Simulation summary

PET-OMAD-S+D3(BJ) (machine-learned potential) run on Ba2GeBi2 [C2/m] finished: polycrystalline shear modulus in the Voigt-Reuss-Hill approximation = 15.08 GPa, VRH-averaged elastic modulus E = 39.26 GPa, Voigt-Reuss-Hill Poisson ratio ν_VRH = 0.301, isotropic aggregate V_P = 2.659 km/s, polycrystalline transverse sound velocity = 1.418 km/s, Debye temperature from elastic wave velocities = 145.8 K
Stillinger-Weber (force field) run on ordered Zn0.5Hg0.5S0.75Se0.25 [Pm, no. 6] finished: polycrystalline shear modulus in the Voigt-Reuss-Hill approximation = 24.31 GPa, VRH-averaged elastic modulus E = 65.47 GPa, largest normal-mode wavenumber at the simulation cell's Brillouin-zone center = 444.5 cm⁻¹, Voigt-Reuss-Hill Poisson ratio ν_VRH = 0.346, isotropic aggregate V_P = 4.033 km/s, polycrystalline transverse sound velocity = 1.955 km/s
PET-MAD-S 1.6 (machine-learned potential) run on WP4 [C2/c] finished: polycrystalline shear modulus in the Voigt-Reuss-Hill approximation = 100.7 GPa, VRH-averaged elastic modulus E = 243.7 GPa, Voigt-Reuss-Hill Poisson ratio ν_VRH = 0.209, isotropic aggregate V_P = 6.611 km/s, polycrystalline transverse sound velocity = 4.008 km/s, Debye temperature from elastic wave velocities = 520.1 K
MACE-MPA-0 (machine-learned potential) run on Zr4Au4Al3Ga [P-43m] finished: polycrystalline shear modulus in the Voigt-Reuss-Hill approximation = 43.10 GPa, VRH-averaged elastic modulus E = 113.8 GPa, largest normal-mode wavenumber at the simulation cell's Brillouin-zone center = 248.0 cm⁻¹, ZrAuGa–ZrAuAl mixing energy (F-43m endmembers as reference) = -0.799 meV atom⁻¹, Voigt-Reuss-Hill Poisson ratio ν_VRH = 0.321, isotropic aggregate V_P = 4.381 km/s
PET-MAD-S 1.6 (machine-learned potential) run on Fr2HCl [R-3m, no. 166] finished: polycrystalline shear modulus in the Voigt-Reuss-Hill approximation = 6.50 GPa, VRH-averaged elastic modulus E = 16.51 GPa, elastic constant C11 = 20.62 GPa, elastic constant C12 = 7.65 GPa, elastic constant C13 = 7.22 GPa, elastic constant C33 = 22.90 GPa
HSE06 hybrid DFT run on KRhSeS [C2/m] finished: polycrystalline shear modulus in the Voigt-Reuss-Hill approximation = 35.76 GPa, VRH-averaged elastic modulus E = 90.61 GPa, KRhSe2–KRhS2 mixing energy (P-3m1 endmembers as reference) = 12.10 meV atom⁻¹, Voigt-Reuss-Hill Poisson ratio ν_VRH = 0.267, isotropic aggregate V_P = 4.793 km/s, polycrystalline transverse sound velocity = 2.703 km/s
Stillinger-Weber (force field) run on ordered Hg0.4Zn0.6Se0.4Te0.6 [R3m, no. 160] finished: polycrystalline shear modulus in the Voigt-Reuss-Hill approximation = 20.53 GPa, VRH-averaged elastic modulus E = 54.54 GPa, elastic constant C11 = 79.53 GPa, elastic constant C12 = 38.59 GPa, elastic constant C13 = 37.79 GPa, elastic constant C33 = 89.45 GPa
PET-OMat-S (machine-learned potential) run on VNi3RuSi3 [I2_12_12_1, no. 24] finished: polycrystalline shear modulus in the Voigt-Reuss-Hill approximation = 55.53 GPa, VRH-averaged elastic modulus E = 151.9 GPa, largest normal-mode wavenumber at the simulation cell's Brillouin-zone center = 410.1 cm⁻¹, VRu4Si3–VNi4Si3 mixing energy (P4/mmm endmembers as reference) = 33.03 meV atom⁻¹, Voigt-Reuss-Hill Poisson ratio ν_VRH = 0.368, isotropic aggregate V_P = 6.072 km/s
PET-OMat-S (machine-learned potential) run on HfZr2Ni3Ga3 [Amm2, no. 38] finished: polycrystalline shear modulus in the Voigt-Reuss-Hill approximation = 60.07 GPa, VRH-averaged elastic modulus E = 157.4 GPa, largest normal-mode wavenumber at the simulation cell's Brillouin-zone center = 241.5 cm⁻¹, HfNiGa–ZrNiGa mixing energy (P-62m endmembers as reference) = -0.138 meV atom⁻¹, Voigt-Reuss-Hill Poisson ratio ν_VRH = 0.310, isotropic aggregate V_P = 4.986 km/s
PET-OMat-S (machine-learned potential) run on Sn3GeCSi7 [Cm, no. 8] finished: polycrystalline shear modulus in the Voigt-Reuss-Hill approximation = 36.95 GPa, VRH-averaged elastic modulus E = 94.63 GPa, largest normal-mode wavenumber at the simulation cell's Brillouin-zone center = 689.0 cm⁻¹, Voigt-Reuss-Hill Poisson ratio ν_VRH = 0.280, hardness (Vickers, empirical estimate) = 5.580 GPa, isotropic aggregate V_P = 5.429 km/s
rigid-ion Morse (force field) run on ordered Ba2.5Sr0.5Ti2O7 [Amm2, no. 38] finished: polycrystalline shear modulus in the Voigt-Reuss-Hill approximation = 55.07 GPa, VRH-averaged elastic modulus E = 143.6 GPa, largest normal-mode wavenumber at the simulation cell's Brillouin-zone center = 770.8 cm⁻¹, Sr3Ti2O7–Ba3Ti2O7 mixing energy (I4/mmm endmembers as reference) = 3.567 meV atom⁻¹, Voigt-Reuss-Hill Poisson ratio ν_VRH = 0.304, isotropic aggregate V_P = 5.789 km/s
PET-OMat-S (machine-learned potential) run on SbP3 [R3, no. 146] finished: polycrystalline shear modulus in the Voigt-Reuss-Hill approximation = 24.01 GPa, VRH-averaged elastic modulus E = 54.95 GPa, elastic constant C11 = 55.46 GPa, elastic constant C12 = 7.55 GPa, elastic constant C13 = 8.91 GPa, elastic constant C33 = 72.13 GPa
SOGGA run on ordered Hf0.5Zr0.5Si0.5Ge0.5O4 [I-4m2, no. 119] finished: polycrystalline shear modulus in the Voigt-Reuss-Hill approximation = 96.22 GPa, VRH-averaged elastic modulus E = 252.0 GPa, elastic constant C11 = 394.3 GPa, elastic constant C12 = 79.08 GPa, elastic constant C13 = 148.3 GPa, elastic constant C33 = 467.0 GPa
PET-OMAD-S (machine-learned potential) run on ordered Mg0.25Cd0.5Zn0.25Te0.5S0.5 [Cmm2, no. 35] finished: polycrystalline shear modulus in the Voigt-Reuss-Hill approximation = 16.91 GPa, VRH-averaged elastic modulus E = 45.51 GPa, largest normal-mode wavenumber at the simulation cell's Brillouin-zone center = 306.9 cm⁻¹, MgCd2ZnTe4–MgCd2ZnS4 mixing energy (P-42m endmembers as reference) = 41.74 meV atom⁻¹, Voigt-Reuss-Hill Poisson ratio ν_VRH = 0.346, isotropic aggregate V_P = 3.850 km/s
PET-OMat-S (machine-learned potential) run on ordered In0.25Ga0.75 [I4/mmm, no. 139] finished: polycrystalline shear modulus in the Voigt-Reuss-Hill approximation = 5.61 GPa, VRH-averaged elastic modulus E = 16.15 GPa, elastic constant C11 = 64.14 GPa, elastic constant C12 = 56.89 GPa, elastic constant C13 = 25.31 GPa, elastic constant C33 = 60.80 GPa
SevenNet-0 (machine-learned potential) run on LaSnO [P4/nmm, no. 129] finished: polycrystalline shear modulus in the Voigt-Reuss-Hill approximation = 13.35 GPa, VRH-averaged elastic modulus E = 37.00 GPa, elastic constant C11 = 85.72 GPa, elastic constant C12 = 41.72 GPa, elastic constant C13 = 38.15 GPa, elastic constant C33 = 79.57 GPa
PET-OMat-S (machine-learned potential) run on MnFe2PtNi2 [Pm] finished: polycrystalline shear modulus in the Voigt-Reuss-Hill approximation = 71.02 GPa, VRH-averaged elastic modulus E = 184.6 GPa, Voigt-Reuss-Hill Poisson ratio ν_VRH = 0.300
MACE-MPA-0 (machine-learned potential) run on Al3B3N3Sb2P [P31m, no. 157] finished: polycrystalline shear modulus in the Voigt-Reuss-Hill approximation = 44.54 GPa, VRH-averaged elastic modulus E = 115.1 GPa, largest normal-mode wavenumber at the simulation cell's Brillouin-zone center = 696.7 cm⁻¹, AlBNP–AlBNSb mixing energy (P3m1 endmembers as reference) = 6.964 meV atom⁻¹, Voigt-Reuss-Hill Poisson ratio ν_VRH = 0.292, isotropic aggregate V_P = 5.933 km/s
SevenNet-0 (machine-learned potential) run on NaLiTiF6 [P312, no. 149] finished: polycrystalline shear modulus in the Voigt-Reuss-Hill approximation = 24.36 GPa, VRH-averaged elastic modulus E = 62.74 GPa, largest normal-mode wavenumber at the simulation cell's Brillouin-zone center = 567.2 cm⁻¹, Li2TiF6–Na2TiF6 mixing energy (P-31m endmembers as reference) = 12.02 meV atom⁻¹, Voigt-Reuss-Hill Poisson ratio ν_VRH = 0.288, isotropic aggregate V_P = 5.271 km/s
MACE-MPA-0 (machine-learned potential) run on Sc4FeGa3 [P4/mmm, no. 123] finished: polycrystalline shear modulus in the Voigt-Reuss-Hill approximation = 39.38 GPa, VRH-averaged elastic modulus E = 102.5 GPa, elastic constant C11 = 122.0 GPa, elastic constant C12 = 60.74 GPa, elastic constant C13 = 75.39 GPa, elastic constant C33 = 108.6 GPa
EAM (force field) run on Co4PtNi8 [C2/m, no. 12] finished: polycrystalline shear modulus in the Voigt-Reuss-Hill approximation = 73.54 GPa, VRH-averaged elastic modulus E = 195.0 GPa, Voigt-Reuss-Hill Poisson ratio ν_VRH = 0.326, isotropic aggregate V_P = 5.252 km/s, polycrystalline transverse sound velocity = 2.668 km/s, Debye temperature from elastic wave velocities = 398.7 K
PET-OMat-S (machine-learned potential) run on ordered Ba0.5Sr0.5Au2 [Immm, no. 71] finished: polycrystalline shear modulus in the Voigt-Reuss-Hill approximation = 14.67 GPa, VRH-averaged elastic modulus E = 39.69 GPa, Voigt-Reuss-Hill Poisson ratio ν_VRH = 0.353, isotropic aggregate V_P = 2.537 km/s, polycrystalline transverse sound velocity = 1.210 km/s, Debye temperature from elastic wave velocities = 133.5 K
PET-MAD-S 1.6 (machine-learned potential) run on Ti3Ta2NbGeSi2 [Amm2, no. 38] finished: polycrystalline shear modulus in the Voigt-Reuss-Hill approximation = 88.21 GPa, VRH-averaged elastic modulus E = 224.1 GPa, largest normal-mode wavenumber at the simulation cell's Brillouin-zone center = 416.4 cm⁻¹, Ti3Nb3GeSi2–Ti3Ta3GeSi2 mixing energy (P-62m endmembers as reference) = 1.438 meV atom⁻¹, Voigt-Reuss-Hill Poisson ratio ν_VRH = 0.270, isotropic aggregate V_P = 5.765 km/s
PET-MAD-S 1.6 (machine-learned potential) run on NaTaN2 [I-42d] finished: polycrystalline shear modulus in the Voigt-Reuss-Hill approximation = 32.56 GPa, VRH-averaged elastic modulus E = 83.10 GPa, elastic constant C11 = 110.1 GPa, elastic constant C12 = 29.77 GPa, elastic constant C13 = 51.44 GPa, elastic constant C33 = 73.68 GPa